Simulation summary

We ran r2SCAN on r2SCAN+rVV10 geometries on one NO molecule in vitreous SiO₂ (bottleneck geometry for a single cell: centre to nearest atom of the empty glass 2.7 Å, ring composition 9 Si and 9 O, shortest guest–glass separation N···O 2.57 Å) (remark: not checked against measurements; a learned potential made the glass; the search can miss sites where the gas takes an electron or reacts) and found that its energy barrier for permeation from the gas phase to the highest saddle point on the most favourable path through the glass is 0.12 eV and its diffusion barrier (highest point on the lowest-barrier path through the glass, relative to the lowest-energy site) is 0.21 eV.